Calculated properties

Q: What does G0W0 from r2SCAN + r2SCAN relaxation energies give for interstitial Au in HfZrO4 (space group Cmmm) (remark: a lower state may be missing; spin-orbit coupling matters here, and is left out; less sure for a partly filled d or f shell; an unsure finite-size correction; the carriers may be the host's own; a charge may not be stable; the host's gap may be too narrow; not converged with the cell's size; not checked against measurements)?
A: The transition level above valence band (+5/+4) is 0.74 eV.

Q: What does HSE06 on r2SCAN geometries give for one additional Ni atom in a densified amorphous SiO₂ network (averaged over the lowest-energy site in each cell) (remark: not checked against measurements; the glass is a bond-switching model; charge or spin leaves the guest in some cells; an electronic state is unsure; inside a band)?
A: The transition level above valence band (+3/+2) is -0.84 eV.

Q: What does DD-r2SCAN give for a defect pair of a native Ga interstitial and substitutional P on the N site in wurtzite GaN (lowest-energy configuration for each charge state) (remark: not checked against measurements)?
A: The transition level above valence band (+3/+1) is 2.26 eV, the pressure coefficient of the transition level's height above the valence band (+3/+1) is 13 meV/GPa and the pressure coefficient of the transition level's depth below the conduction band (+3/+1) is 25 meV/GPa.

Q: What does HSE06 give for substitutional Mo on the Sn site in cassiterite (SnO₂) (M_tot = 0 μ_B at q = +2, M_tot = 1 μ_B at q = +1)?
A: The transition level above valence band (+2/+1) is 1.22 eV and the transition level below conduction band (+2/+1) is 1.64 eV.

Q: What does DD-RSH-CAM + a hydrogenic model with r2SCAN's band mass give for substitutional Y on the Mg site in ordered Mg₀.₁₂₅Zn₀.₈₇₅Se (space group No. 216) (atomically ordered alloy) (remark: this method missed its lab check)?
A: The transition level above valence band (+1/0) is 3.18 eV and the transition level below conduction band (+1/0) is 0.02 eV.

Task: estimate the G0W0 from r2SCAN + r2SCAN relaxation energies result for Bi on Ca's site in CaF2 (space group Fm-3m) (remark: spin-orbit coupling matters here, and is left out; an unsure finite-size correction; the carriers may be the host's own; a charge may not be stable; the host's gap may be too narrow; not converged with the cell's size; not checked against measurements).
Answer: transition level above valence band (+3/+2) 1.56 eV and transition level above valence band (+2/+1) 1.77 eV

Q: What does rev-vdW-DF2 give for an adatom of Mo on free-standing monolayer MoSi2N4 (remark: such values missed their lab check)?
A: The transition level above valence band (+1/0) is 0.80 eV, the transition level below conduction band (+1/0) is 0.96 eV and the transition level relative to the vacuum level (+1/0) is -4.78 eV.

Q: What does DD-RSH-CAM give for substitutional Ru on the Al site in ordered Ga₀.₅Al₀.₅Sb (space group No. 115) (atomically ordered alloy) (remark: spin-orbit coupling matters here, and is left out; less sure for a partly filled d or f shell; a charge may not be stable)?
A: The transition level above valence band (-1/-2) is 0.96 eV and the transition level below conduction band (-1/-2) is 0.20 eV.

Task: estimate the DD-RSH-CAM result for substitutional Si on the O site in alpha-Al₂O₃ (remark: the host's gap may be too wide).
Answer: transition level above valence band (+3/+1) 6.14 eV and transition level below conduction band (+3/+1) 3.85 eV

Task: estimate the r²SCAN result for a defect pair of the Si vacancy and substitutional Zr on the Si site in α-quartz SiO₂ (M_tot = 1 μ_B at q = +1, M_tot = 0 μ_B at q = 0) (remark: this method missed its lab check).
Answer: transition level above valence band (+1/0) 0.32 eV and transition level below conduction band (+1/0) 6.29 eV

Q: What does HSE06 give for a defect pair of substitutional Lu on the Hf site and substitutional In on the Hf site in monoclinic HfO₂ (space group No. 14) (M_tot = 0 μ_B at q = 0, M_tot = 1 μ_B at q = -1) (remark: one charge is never the lowest (negative U))?
A: The transition level above valence band (0/-1) is 1.69 eV and the transition level below conduction band (0/-1) is 4.03 eV.

Task: estimate the HSE06 result for Li on Ce's site in ceria (CeO2) (space group Fm-3m) (remark: r2SCAN misplaces the host's 4f levels; the host's gap may be too narrow).
Answer: transition level above valence band (+3/+1) 0.86 eV, transition level below conduction band (+3/+1) 2.77 eV, transition level above valence band (+1/0) 1.08 eV, transition level below conduction band (+1/0) 2.55 eV, transition level above valence band (0/-3) 1.75 eV and transition level below conduction band (0/-3) 1.87 eV

Task: estimate the DD-RSH-CAM result for Bi on Se's site in wurtzite CdSe (space group P63mc) (remark: spin-orbit coupling matters here, and is left out; a charge may not be stable; an unsure finite-size correction; this method missed its lab check).
Answer: transition level above valence band (+5/+3) 0.16 eV and transition level below conduction band (+5/+3) 1.94 eV

Q: What does DD-r2SCAN give for substitutional Bi on the La site in A-type La₂O₃ (M_tot = 1 μ_B at q = +1, M_tot = 0 μ_B at q = 0) (remark: one charge is never the lowest (negative U); the host itself traps this carrier about as well)?
A: The transition level above valence band (+1/0) is 1.30 eV and the transition level below conduction band (+1/0) is 4.73 eV.

Q: What does HSE06 give for a defect pair of substitutional N and substitutional Au in Si-I (M_tot = 1 μ_B at q = +1, M_tot = 2 μ_B at q = 0) (remark: the spin is unsure)?
A: The transition level above valence band (+1/0) is 0.20 eV and the transition level below conduction band (+1/0) is 0.94 eV.

Task: estimate the HSE06 result for substitutional Bi on the Al site in ordered Sc₀.₁₂₅Al₀.₈₇₅N (space group No. 8) (atomically ordered alloy, substitution at the 2a Wyckoff site, 4 neighbouring N atoms, average site–N distance 1.91 Å) (remark: spin-orbit coupling matters here, and is left out; a charge may not be stable; the host's gap may be too narrow).
Answer: transition level above valence band (0/-1) 4.28 eV, transition level below conduction band (0/-1) 1.07 eV, transition level above valence band (-1/-2) 4.45 eV and transition level below conduction band (-1/-2) 0.90 eV

Q: What does HSEsol give for a defect pair of substitutional Be on the B site and substitutional Be on the B site in zinc-blende BN (lowest-energy configuration for each charge state) (remark: the spin is unsure; not checked against measurements)?
A: The transition level above valence band (0/-1) is 0.18 eV, the pressure coefficient of the transition level's height above the valence band (0/-1) is 1 meV/GPa and the pressure coefficient of the transition level's depth below the conduction band (0/-1) is 3 meV/GPa.

Q: What does DD-r2SCAN give for substitutional Nb on the Mg site in periclase (MgO) (M_tot = 1 μ_B at q = +2, M_tot = 2 μ_B at q = +1)?
A: The transition level above valence band (+2/+1) is 4.56 eV and the transition level below conduction band (+2/+1) is 4.06 eV.

Q: What does dielectric-dependent range-separated hybrid r2SCAN give for Hf-for-Pt substitution in a freestanding 1T-phase PtSe₂ monolayer (remark: a charge is only barely stable; such values missed their lab check)?
A: The transition level above valence band (0/-1) is 2.38 eV, the transition level below conduction band (0/-1) is 0.09 eV and the transition level relative to the vacuum level (0/-1) is -4.06 eV.

Q: What does rev-vdW-DF2 give for OH2 on Se's site in free-standing monolayer 2H-WSe2 (remark: depends on the cell's size; the same atoms are lower as another defect; such values missed their lab check)?
A: The transition level above valence band (0/-1) is 1.81 eV, the transition level below conduction band (0/-1) is -0.21 eV and the transition level relative to the vacuum level (0/-1) is -3.50 eV.

Task: estimate the r2SCAN+rVV10 result for paired Nb_W and Cl_S substitutionals at adjacent sites in free-standing monolayer 2H-WS₂ (remark: such values missed their lab check).
Answer: transition level above valence band (0/-1) 2.27 eV, transition level below conduction band (0/-1) -0.29 eV and transition level relative to the vacuum level (0/-1) -3.68 eV

Q: What does DD-r2SCAN give for a defect pair of substitutional Si on the Ga site and substitutional Si on the Ga site in zinc-blende GaP (space group No. 216) (lowest-energy configuration for each charge state) (remark: the pair may not be bound; not checked against measurements)?
A: The transition level above valence band (+2/+1) is 1.70 eV, the pressure coefficient of the transition level's height above the valence band (+2/+1) is -7 meV/GPa and the pressure coefficient of the transition level's depth below the conduction band (+2/+1) is -11 meV/GPa.

Task: estimate the DD-r2SCAN result for substitutional Ni on the Al site in rhombohedral perovskite LaAlO₃ (M_tot = 1 μ_B at q = 0, M_tot = 2 μ_B at q = -1).
Answer: transition level above valence band (0/-1) 1.73 eV and transition level below conduction band (0/-1) 4.51 eV

Task: estimate the r²SCAN result for substitutional Os on the Ge site in rutile GeO₂ (M_tot = 2 μ_B at q = 0, M_tot = 1 μ_B at q = -1) (remark: one charge would lose its carrier to a band; this method missed its lab check).
Answer: transition level above valence band (0/-1) 2.96 eV and transition level below conduction band (0/-1) -0.45 eV